Calculated properties

Ni8Si (I4/mmm, No. 139); MN15-L; total magnetic moment per atom: 0.5 μ_B/atom
Sc3GeN (Pm-3m, No. 221); PET-OMat-S (machine-learned potential); lowest Γ-point phonon frequency excluding acoustic modes (imaginary reported as negative): 111.8 cm⁻¹
MgCoCuZn (Pmmm); DFT (r2SCAN); theoretical band gap E_g: 0.0 eV
Cd2Al3GaS8 (C2, No. 5); hybrid DFT (HSE06); formation energy from the elements: -1.0 eV atom⁻¹
Nb3Ru5Co4 (Pmmm, No. 47); DFT (r2SCAN); compression modulus: 272 GPa
VCd12 (Im-3, No. 204); DFT (r2SCAN); D(E) averaged from about 0.4 eV below to about 0.4 eV above E_F: 0.431 states/eV per atom; spin polarization near the Fermi level: 12.94 %; maximum local spin moment: 2.716 μB
wolframite-type ScTaO4, [010] axis strained by +2.4%, remaining dimensions unchanged; evGW0@r²SCAN; theoretical band gap E_g: 6.4 eV
NbRuN (P4/nmm, No. 129); MACE-MPA-0 (machine-learned potential); compression modulus: 281 GPa
V4Fe2NiPtSn4 (I-4); DFT (r2SCAN); formation energy from the elements: -0.1 eV atom⁻¹
Y3ScO6 (R-3, No. 148), +3% axial strain in the [0001] direction; TPSSh; theoretical band gap E_g: 5.5 eV
LiTl2CoF6 (C2/c, No. 15); PBE+U; total magnetic moment per atom: 0.0 μ_B/atom
LaCo2Ga (P63/mmc, No. 194), in the LaPd2Ga lattice; BEEF-vdW; spin polarization near the Fermi level: -34.56 %; maximum local spin moment: 0.898 μB
FeCoB2 (Amm2, No. 38); SevenNet-0 (machine-learned potential); compression modulus: 275 GPa
Hf4Pd2AgAu5 (I4mm, No. 107), ordering with I4mm symmetry, 10% of pairs unlike; hybrid DFT (HSE06); D(E) averaged from about 0.4 eV below to about 0.4 eV above E_F: 0.212 states/eV per atom
LuV4Cu3O12 (Im-3, No. 204); PET-OMat-S (machine-learned potential) (remark: without LO-TO splitting); highest phonon wavenumber at q = 0 (without LO–TO splitting): 610 cm⁻¹
Hf2Zr2NbS10 (P3m1); OFR2; D(E) averaged from about 0.4 eV below to about 0.4 eV above E_F: 0.206 states/eV per atom